First-principles data

PBEsol on HSE06 geometries gives Fe on Ga's site next to Ge on Ga's site in wurtzite GaN (space group P63mc) (charge 0, spin 2, about C1 symmetry, nucleus: Fe with 4 N at 2.02 to 2.10 Å, part of the defect and with the most spin) (remark: transition-metal guests' couplings missed their lab check; the orbital term is left out, and may be large) an isotropic ⁵⁷Fe hyperfine coupling a of -11.2 MHz and an axial ⁵⁷Fe hyperfine coupling b (A∥ = a + 2b) of 5.01 MHz.
HSE06 gives the gallium–selenium complex (GaSi–SeSi) in elemental silicon (total magnetic moment 0 μB for q = +1 and 1 μB for q = 0) (remark: such barriers missed their lab check, and real ones can be far lower) a Marcus capture barrier (electron capture at charge +1) of 0.13 eV.
r2SCAN+rVV10 gives a cluster of 5 manganese atoms on hydroxylated monoclinic HfO₂(1̄11) with terminal and bridging OH densities of 2.3 and 2.3 per nm² (adsorbed without reacting with the surface) (remark: this method missed its lab check; rests on an intact structure that is metastable against reacting with the surface) an energy of the heaped or upright form less the flat-lying form of -0.24 eV.
DD-RSH-CAM gives Y on Pb's site in rock-salt PbSe (space group Fm-3m) (remark: a further charge may be stable; this method missed its lab check) a highest stable charge of 1 e and a lowest stable charge of 0.00 e.
ωB97M-V/SMD//B3LYP-D4 gives the aqueous cleavage of the Si-Si bond of Si(OH)3-SiH(SiH3)2 (a cluster model of silicon) by HF2⁻ (3 further explicit waters, etchant at 1 mol/L, associative path) (remark: this method missed its lab check) a Gibbs energy of the product complex relative to the separated reactants (25 °C) of -101.8 kJ/mol.
optB88-vdW//rev-vdW-DF2 gives the reaction CH₃CH₂OH* → CH₃CH₂O* + H* on Ru(0001) precovered with 1.3 COD per nm² (1.59 nm² cell, cod: 1,5-cyclooctadiene) (remark: not checked against measurements) a reaction energy (each species adsorbed separately) of -0.67 eV.
r2SCAN on r2SCAN+rVV10 geometries predicts that a C atom (bonded to 2 H, O and C; one of 4 alike) of intact adsorbed Si(OEt)4 on bare, unpassivated (100) TiN (at a coverage of 0.86/nm²) has a Bader charge of C (ground state) of 0.55 e and a range of the initial-state C 1s shifts over the like atoms (highest less lowest) of 0.31 eV.
HSE06 ΔSCF on r2SCAN geometries gives an In atom (neighbours O at 2.13, 2.13, 2.16, 2.19, 2.23 and 2.24 Å; nearest metal Zn at 2.95 Å) in amorphous In-Ga-Zn-O (In:Ga:Zn = 5:1:6) (defect-free, melt-quenched sample 6) (remark: not checked against measurements; a learned potential made the glass) a core-level In 3d binding-energy shift (relative to its element's mean in the defect-free film) of -0.34 eV.
HISS gives Al on C's site next to a vacancy of C in C (space group Fd-3m) (net spin 0 μB at charge +1 and 1 μB at charge 0) (remark: this method missed its lab check) a transition level above valence band (+1/0) of 0.87 eV and a transition level below conduction band (+1/0) of 5.15 eV.
r2SCAN+rVV10 gives bare TiO₂-terminated tetragonal SrTiO₃(001) after adsorption of 5.0 HCl per nm² (in-plane supercell area: 1.21 nm2) (remark: a rebuilt layer, which a real surface needn't reach) a mean Bader charge (added Cl bonded to 1 Ti) of -0.63 e and a mean Cl-Ti bond length (added Cl bonded to 1 Ti) of 2.314 Å.
optB86b-vdW on r2SCAN geometries gives scandium diffusion via vacancies in nickel monoaluminide (space group Pm3̄m) (replacing nickel, with a nickel-site vacancy as its partner) (remark: not checked against measurements) a solute-vacancy binding energy (positive if they attract) of 0.19 eV.
r2SCAN+rVV10 on r2SCAN geometries predicts that an extra Ge atom in amorphous Ta3N5 (charge +4, Fermi level at mid-gap, mean over cells' lowest sites) (remark: not checked against measurements; a learned potential made the glass) has a solution energy (against bulk Ge) of -1.64 eV and a solution energy (against a free Ge atom) of -5.70 eV.